{"formula": "gaseous COF2", "xc": "PBE0-D3(BJ)", "C-O internuclear separation (center-ligand) [Å]": 1.169, "C-F internuclear separation (center-ligand) [Å]": 1.309, "IAO atomic charge at the C centre [e]": 0.94, "q_Bader(C), central atom [e]": 2.45}
{"formula": "reaction of adsorbed Cp with adsorbed atomic O to form adsorbed cyclo[CCHCHCHCH] and adsorbed OH on Ru(0001)", "xc": "harmonic transition-state theory on rev-vdW-DF2", "remark": "this method missed its lab check on barriers", "log₁₀(k_1/s⁻¹), forward step, per site with θ = 1 for each adsorbed reactant, T = 200 °C": -4.4, "log₁₀(k_1/s⁻¹), forward step, per site with θ = 1 for each adsorbed reactant, T = 300 °C": -1.4, "log₁₀(k_1/s⁻¹), forward step, per site with θ = 1 for each adsorbed reactant, T = 400 °C": 0.8, "log10(k_rev/s⁻¹) at 300 °C, per site at unit coverages": 7.4}
{"formula": "a shorted capacitor of wurtzite Al0.67Sc0.33N (0001) between Zr(0001) electrodes", "case": "8 cation planes thick, ordered alloy with zigzag chains of the rarer cation, hcp Zr strained to fit the film, single domain", "xc": "self-consistent HSE06 on r2SCAN+rVV10 geometries", "remark": "not checked against measurements; an interface reacted; a hybrid is unreliable in the metal", "electric field in the film perpendicular to the interfaces (positive in the polarisation direction) [MV/cm]": 0.3}
{"formula": "zinc-blende GeSi", "case": "O in an interstitial position (O_i), ordered model, neutral", "xc": "r2SCAN meta-GGA", "remark": "rough, as an atom is too loosely held to be harmonic", "on-site IFC of O (softest axis) [eV/Å²]": 0.8, "intermediate principal value of the onsite force-constant tensor Φ_ii of the oxygen atom [eV/Å²]": 3.9, "maximum principal value of the onsite force-constant tensor Φ_ii of the oxygen atom [eV/Å²]": 53.3}
{"formula": "(Zn, Ti) co-doped layered hexagonal AlN with 25% Zn and 25% Ti on the cation sites, layers held flat", "case": "stress-free, one quasi-random Al24Zn12Ti12N48 cell", "xc": "HSE06 on r2SCAN+rVV10 geometries", "remark": "this method missed its lab check", "calculated VBM–CBM gap (counting any defect levels) [eV]": 1.52}
{"formula": "a-GaZnO (Ga:Zn = 1:5)", "case": "O atom (neighbours Zn at 1.91 Å (which has 4 O), Ga at 1.94 Å (4 O), Zn at 1.95 Å (4 O), Zn at 2.00 Å (3 O); 2.83 Å from the defect) at an O vacancy holding one H (charge +1; as H on metal; the missing O was bonded to 4 Zn; nearest metals Zn at 1.8 Å, Zn at 1.9 Å, Zn at 1.9 Å, Zn at 2.7 Å and Ga at 3.8 Å)", "xc": "HSE06 ΔSCF on r2SCAN geometries", "remark": "not checked against measurements; a learned potential made the glass; without the cell's charged background, about 0.2 eV higher per unit of positive charge", "ΔBE(O 1s) relative to the O mean in the defect-free film [eV]": 0.86}
{"formula": "bare NiAl(110)", "case": "Cl atom (bonded to Ga) of intact adsorbed GaCl3, coverage 1.08 per nm²", "xc": "r2SCAN on r2SCAN+rVV10 geometries", "remark": "at best metastable, as a reacted form is lower", "initial-state Bader charge of Cl (no core hole) [e]": -0.57, "final-state Bader charge of Cl, including the core-hole charge [e]": 0.06, "adsorbate's uptake of Bader electrons in response to core ionisation (overstates the charge transfer)": 0.61}
{"formula": "amorphous Al2O3 with 7.2 OH groups/nm²", "case": "C atom (bonded to 3 C) of intact adsorbed benzaldehyde, coverage 0.90 per nm²", "xc": "PBEsol ΔSCF on r2SCAN+rVV10 geometries", "remark": "not checked against measurements; one small patch, and a learned potential made the glass; the surface is metastable, as it has a lower form; less sure, as electrons probably drifted into a level that the hole pulls down", "core-level C 1s binding-energy shift (relative to C bonded to 3 C in gaseous benzaldehyde) [eV]": 0.02}
{"formula": "added hydrogen atom in amorphous Mo2C", "case": "in one cell, at the most stable site, with nearby atoms Mo 1.97, Mo 2.01, Mo 2.07, Mo 2.07, Mo 2.08, Mo 2.14 Å away, without zero-point energy", "xc": "PBEsol on rescaled r2SCAN geometries", "remark": "not checked against measurements; a learned potential made the glass", "solution energy E_sol at the lowest-energy site (per atom, referenced to H2 gas) [eV]": -0.39}
{"formula": "gaseous Al2Cl6 in the saturated vapor over solid AlCl3", "case": "layered structure, space group C2/m, 2 formula units per primitive cell", "xc": "rev-vdW-DF2", "remark": "this method missed its lab check on differences between like compounds; melting and decomposition are ignored; this functional's sublimation energies depend on the pseudopotentials", "molar fraction at a saturation vapour pressure of 1 Torr": 0.99}
{"formula": "amorphous In-Ga-Zn-O (In:Ga:Zn = 1:3:2)", "case": "In atom (bonded to 5 O; 2.97 Å from the defect) at interstitial H (charge -1; as a hydroxyl; nearest metals Zn at 2.5 Å, In at 2.7 Å, Ga at 2.8 Å, In at 2.8 Å and In at 3.0 Å)", "xc": "HSE06 on r2SCAN geometries", "remark": "such values missed their lab check, which had only other elements; a learned potential made the glass; metals trap two of the electrons, and in HSE06 such forms are almost never as stable as charge +1; includes a lasting rearrangement of the glass", "¹¹⁵In quadrupole coupling C_Q (eQV_zz/h) [MHz]": 266}
{"formula": "the aqueous cleavage of the Si-N bond of Si(NH2)3-NH2 (a cluster model of silicon nitride) by H2F3⁻", "case": "3 further explicit waters, etchant at 1 mol/L, associative path", "xc": "PBE0-D3(BJ)/SMD//B3LYP-D4", "remark": "this method missed its lab check; ωB97M-V's Si-N barriers are far below those from measured etch rates", "overall free-energy barrier ΔG‡ (25 °C, largest climb from the reactants or any earlier minimum) [kJ mol⁻¹]": 24.7, "log10 of the pseudo-first-order Eyring rate constant per bond in s⁻¹ at 25 °C and 1 mol/L etchant": 8.5}
{"formula": "SnO2 (P42/mnm) with Ta on 3.12% of the Sn sites (8.6×10²⁰ cm⁻³)", "case": "periodic array of neutral dopants, at the undoped r2SCAN lattice, no spin-orbit coupling", "xc": "HSE06 on r2SCAN geometries", "remark": "not checked against measurements", "mean energy of the second-lowest Ta d level in the conduction band (above the valence band edge) [eV]": 5.59, "bottom of the second-lowest Ta d level in the conduction band (above the valence band edge) [eV]": 5.20, "top of the second-lowest Ta d level in the conduction band (above the valence band edge) [eV]": 5.75, "filling of the second-lowest Ta d level in the conduction band [%]": 0.0, "share on Ta of the second-lowest Ta d level in the conduction band [%]": 65}
{"formula": "the aqueous cleavage of the Si-N bond of Si(NHSiH3)F2-NHSiH3 (a cluster model of silicon nitride) by HF with H3O⁺", "case": "3 further explicit waters, etchant at 1 mol/L, its parts already together, associative path", "xc": "ωB97M-V/SMD//B3LYP-D4", "remark": "this method missed its lab check", "ΔG(TS5) vs. separated reactants (H transfer, 25 °C) [kJ mol⁻¹]": -64.9, "Gibbs free energy of the fifth intermediate (adduct) relative to the separated reactants at 25 °C [kJ mol⁻¹]": -69.9, "free-energy change at 25 °C on going from the separated reactants to the sixth transition state (cleavage of the Si-N bond) [kJ mol⁻¹]": -21.9, "relative Gibbs energy of the post-reaction complex (25 °C, separated reactants as zero) [kJ mol⁻¹]": -80.0}
{"formula": "polar Pca2₁ phase of Hf0.5Zr0.5O2 with 6.25 cat.% Ti", "case": "(111) film at -1% biaxial strain, one quasi-random Hf15Zr15Ti2O64 cell", "xc": "DFT-LDA", "remark": "not checked against measurements", "average clamped static dielectric constant": 23.6, "static dielectric constant normal to the film at fixed strain": 24.4, "mean high-frequency relative permittivity": 5.49, "low-frequency dielectric constant along [100], the long axis, at constant strain": 20.9, "static relative permittivity ε_r along the b axis at constant strain": 26.1, "static k value along the polar c axis at fixed strain": 23.8}
{"formula": "Ir(EtCp)(cod) adsorbed on Ir(111) precovered with 5.6 NH per nm²", "case": "1.61 nm² cell, cod: 1,5-cyclooctadiene", "xc": "rev-vdW-DF2", "remark": "the layer has a lower arrangement that the search missed; the search may have missed a lower arrangement of the layer", "Bader net charge Q_ads [e]": -0.03, "ΔWF on adsorption [eV]": -0.03, "top harmonic vibrational frequency of the adsorbed species [cm^-1]": 3141}
{"formula": "zb-Al0.75Sc0.25N supercell whose cation sublattice is 8.33% zinc and whose anion sublattice is 8.33% oxygen", "case": "stress-free, one quasi-random Al32Sc12Zn4N44O4 cell", "xc": "HSE06 on r2SCAN+rVV10 geometries", "remark": "not checked against measurements", "E − E_wz [meV per formula unit]": 102.3}
{"formula": "amorphous InGaZnO4 (cooled at 3 K/ps)", "case": "O atom (bonded to 1 Ga and 2 Zn at 1.87 to 2.03 Å), defect-free, quenched sample 4", "xc": "LAK on r2SCAN geometries", "remark": "such values missed their lab check; a learned potential made the glass", "¹⁷O quadrupolar coupling constant C_Q [MHz]": -1.29}
{"formula": "bare NiSi(010), in the setting Pnma, whose b is the shortest axis", "case": "intact adsorbed W(CO)6, coverage 0.89 per nm²", "xc": "r2SCAN on r2SCAN+rVV10 geometries", "remark": "the thin slab distorts; the surface is metastable, as it has a lower form; a bond of the surface opens", "adsorbate-modified work function [eV]": 5.15}
{"formula": "bare W(110) slab", "case": "Cl atom (in Cl3MoO; bonded to Mo, and to W of the surface) of the adsorbed product of the step MoOCl4 → MoOCl3* + Cl*, coverage 0.88 per nm²", "xc": "PBEsol ΔSCF on r2SCAN+rVV10 geometries", "remark": "not checked against measurements; not fully relaxed in its magnetic state; the product may have lower forms", "Cl 2p3/2 binding energy shift relative to Cl bonded to Mo in gas-phase MoOCl4 (work function of the adsorbate-free surface added) [eV]": -2.13}
{"formula": "freestanding HfO2 membrane with (101) faces and 4 cation layers, derived from the polar oIII polymorph (Pca2_1)", "case": "polar axis c, with 1 × (OH⁻ added on the positive face and H⁺ added on the negative face) per 36 Å² cell", "xc": "r2SCAN+rVV10", "remark": "not checked against measurements", "E_surf (mean of both faces, relative to the crystal and free H2O at 0 K) [J m-2]": 1.52, "E − E_ref (ref.: bulk monoclinic P21/c with isolated H2O at 0 K) [meV per cation]": 906.5, "E(parent bulk) − E(monoclinic P21/c bulk) [meV per cation]": 44.8, "H2O adsorption energy per pair of charges placed on the faces, relative to the clean slab (negative if exothermic) [eV]": -3.077}
{"formula": "ZrC (zirconium carbide)", "sg": "#225", "case": "H_i migration, at the highest saddle for diffusion in three dimensions, H next to 4 C and 4 Zr", "xc": "r2SCAN meta-GGA", "remark": "rough, from a coarse k-mesh", "defect relaxation volume [Å³]": 1.5}
{"formula": "F-43m phase of SiGe with Tl-for-Ge substitution at 6.25% of the Ge positions (doping level 1.5×10²¹ cm⁻³)", "case": "ordered alloy, periodic array of neutral dopants, at the undoped r2SCAN lattice, no spin-orbit coupling", "xc": "TASK on r2SCAN geometries", "remark": "not checked against measurements", "calculated undoped host band gap [eV]": 1.105}
{"formula": "dried amorphous SiO2, with strained, exposed Si and 1.4 free OH per nm²", "case": "band of the umbrella of CH3 bonded to Si (3 modes per cell) at the reacting site after the step O-H* + SiMe3(NMe2) → O-SiMe3* + HNMe2, 1.5 nm² cell", "xc": "r2SCAN+rVV10", "remark": "such values missed their lab check in r2SCAN+rVV10; one small patch, and a learned potential made the glass; the product may have lower forms", "ν̃_harm of the band's lowest-wavenumber component [cm^-1]": 1262, "ω_harm (highest mode of the band) [cm^-1]": 1275}
{"formula": "Sn_6 on clean Si(100)-p(2×2) with buckled dimers", "case": "unreacted with the surface", "xc": "GGA-PBEsol", "remark": "the same calculation in r2SCAN+rVV10 missed its lab check; a larger cell may hold a lower, longer shape; the flat form isn't level", "energy of the heaped or upright form less the flat-lying form [eV]": 0.68}
{"formula": "HfSiO4 (hafnium silicate)", "sg": "#141", "case": "Sb incorporated on the Hf sublattice (Sb_Hf), charge +1, atom: Hf with 8 O at 2.10 to 2.31 Å, 3.6 Å from the defect", "xc": "HSE06 ΔSCF on r2SCAN geometries", "remark": "such values missed their lab check, which had only other elements; the frozen core may make Hf's shifts 10 to 20% too large", "E_B(Hf 4f) − E_B(Hf 4f, perfect crystal) [eV]": 0.28}
{"formula": "2V_S (adjacent, same sublayer) in free-standing monolayer 1T-PtS2", "xc": "dielectric-dependent range-separated hybrid r2SCAN", "remark": "the defect holds the carrier little better than the perfect sheet does; such values missed their lab check", "(−/2−) level relative to the valence band maximum [eV]": 3.13, "(−/2−) level's depth below the conduction band minimum [eV]": 0.03, "position of the -1/-2 defect transition level relative to E_vac [eV]": -4.13}
{"formula": "rock salt-type AlN:Mg,Si (25% Mg, 25% Si, relative to all cations)", "case": "stress-free, one quasi-random Al24Mg12Si12N48 cell", "xc": "r2SCAN+rVV10", "Bader charge of Al (average) [e]": 2.54, "Bader charge of Si (average) [e]": 3.13, "Bader charge of Mg (average) [e]": 1.71, "Bader charge of N (average) [e]": -2.48}
{"formula": "(Zn, Mo) co-doped monoclinic ZrO2 (P21/c) with 3.12% Zn and 3.12% Mo on the cation sites", "case": "stress-free, one quasi-random Zr30ZnMoO64 cell", "xc": "r2SCAN meta-GGA", "average clamped static dielectric constant": 21.1, "lowest principal static dielectric constant at constant strain": 17.3, "median principal value of the static relative permittivity tensor, constant strain": 22.1, "largest principal static ε_r at constant strain": 23.9}
{"formula": "Os (osmium)", "sg": "#194", "case": "neutral vacancy (V_Os)", "xc": "r2SCAN meta-GGA", "remark": "not checked against measurements", "formation energy E_f [eV]": 3.27}
{"formula": "a-InZnO (In:Zn = 1:1)", "case": "O atom (bonded to 1 In and 3 Zn; 3.10 Å from the defect) at interstitial H (charge -1; as a hydroxyl; nearest metals Zn at 2.4 Å, Zn at 2.6 Å, Zn at 2.7 Å, Zn at 2.7 Å and Zn at 2.9 Å)", "xc": "r2SCAN meta-GGA", "remark": "such values missed their lab check; a learned potential made the glass; it may ionize in a larger cell; metals trap two of the electrons, and in HSE06 such forms are almost never as stable as charge +1; includes a lasting rearrangement of the glass", "¹⁷O quadrupolar coupling constant C_Q [MHz]": -1.55, "η_Q": 0.58}
{"formula": "gas-phase dissociative ionization e⁻ + Co(EtCp)2 → Co(EtCp)⁺ + EtCp + 2 e⁻", "xc": "PBE0-D3(BJ)//ωB97X-D3(BJ)", "remark": "not checked against measurements", "thermochemical onset at 0 K [eV]": 10.01}